compound & symmetry & system & functional & remark & result \\
\hline
AlVO4 & No. 216 & P substitutional on O, 1 in 16 & DFT-HSE06 & doubtful & computed largest gap near EF 2.325 eV \\
Hf2TiSnS8 & No. 156 & neutral S vacancy (site 4 of 8), 36-atom cell & r²SCAN+D3(BJ) & - & computed HOMO-LUMO gap 0.030 eV \\
Ta2Se & P4/nmm & Sb substituting for Ta (13-fold site), 25% Sb & r²SCAN+D3(BJ) & - & a-axis length 3.453 Å; length of lattice vector c 9.798 Å; avg. dopant–NN distance (13 neighbors) 3.066 Å; change in average atomic volume 3.948 % \\
IrCoCuAl & No. 216 & - & DFT-PBEsol & - & atomic volume 12 Å³ per atom \\
Ba4PI5 & No. 12 & - & PET-OMAD-S (machine-learned potential) & - & atomic volume 46 Å³ per atom \\
VRh2 & No. 62 & - & v2-sregTM & - & DOS within ~0.4 eV of EF 0.924 states/eV per atom \\
YFeIrSi2 & No. 119 & - & DFT-HSE06 & doubtful: it includes the strain energy of another functional's geometry & formation energy -0.8 eV atom⁻¹ \\
Li2MgI4 & Cmmm & Te substituting for I (5-fold site), 1 in 16 & HISS & - & computed largest gap near EF 2.563 eV; computed HOMO-LUMO gap 1.527 eV; total magnetization of the cell 1 Bohr magnetons; largest local magnetic moment (spin contribution) 0.515 Bohr magnetons \\
SrBiO2Cl & P21/m & (010) surface, 6.3 Å film & DFT-PBEsol & - & ionization potential 5.2 eV \\
CsCdInP2 & C2/m & Se substituting for P (3-fold site), 1 in 12 & MACE-MPA-0 (machine-learned potential) & - & ΔE_sub -1.1 eV \\
Nb2W2SeTe7 & P3m1 & Bi substituting for Te (site 6 of 7), 1 in 21 & PET-OMAD-S (machine-learned potential) & doubtful: it includes the strain energy of another functional's geometry & ΔE_sub 1.2 eV \\
ordered AlP0.25As0.5Sb0.25 & No. 82 & - & mTASK & - & electron effective mass 0.28 m0 \\
CsCo2S2 & I4/mmm & - & DFT-HSE06 & - & magnetic moment 1.0 μ_B/atom \\
ordered HgS0.4Te0.6 & No. 119 & (100) surface plane, 4.4 Å film & DFT-r2SCAN & doubtful: the cells may differ in a second way, such as a distortion that only some of them made, so their differences needn't come from the stated change & CBM depth below vacuum 4.1 eV \\
2H-NbTe2 & No. 194 & neutral Nb vacancy, 24-atom cell, Te-rich & PET-OMat-S (machine-learned potential) & doubtful: it includes the strain energy of another functional's geometry & formation energy 1.2 eV \\
ordered RbSr0.5Ca0.5As & No. 115 & Sb substitutional on As, 1 in 8 & DD-PBE0 & - & computed largest gap near EF 2.028 eV; computed HOMO-LUMO gap 2.028 eV \\